DFT results

* P63/mmc Al5C3N(0001) on C2/m MgV2O6(001): r²SCAN+rVV10 work of interfacial separation 1.21 J/m^2, shortest interatomic distance across the interface 1.84 Å, interface dipole -0.36 eV
* hexagonal Ti₂AlC(0001) covered by tetragonal InBi(001): r²SCAN+rVV10 work of interfacial separation 2.74 J/m^2, shortest interatomic distance across the interface 2.83 Å, interfacial contact potential -0.28 eV
* C2221 BaNb2O6(021) on P-4m2 AlInP2(100) [zincblende (110)]: r²SCAN+rVV10 work of interfacial separation 1.00 J/m^2, shortest interatomic distance across the interface 1.82 Å, interface dipole -2.62 eV
* c-BN(110) covered by orthorhombic MgTi₂O₅(001): r²SCAN+rVV10 work of interfacial separation 2.02 J/m^2, shortest interatomic distance across the interface 1.48 Å, interface dipole -1.85 eV